Computed values

| Compound | Symmetry | Case | Method | Remark | E_bind (> 0 attractive, < 0 repulsive) [eV] |
|---|---|---|---|---|---|
| Cu | Fm-3m | Mo-C pair (Mo on Cu's site and interstitial C), 108-site supercell, 1.88 Å apart, sharing 4 host neighbours, C beside 5 Cu | RPBE on rescaled r2SCAN geometries | not checked against measurements | 1.344 |
| Al | Fm-3m | Cu_Al-O_i pair, 108-site supercell, 2.17 Å apart, sharing no host neighbours, O beside 3 Al | RPBE on rescaled r2SCAN geometries | not checked against measurements; takes r2SCAN's k-mesh correction, which is too large for this functional | -0.248 |